DFT results

Hf2MoSiC4 (P3m1), B substituting for C (next to 1 Hf and 3 Mo), 1 in 16 / DFT (PBE) (remark: doubtful: it includes the strain energy of another functional's geometry) / substitutional energy: 0.65 eV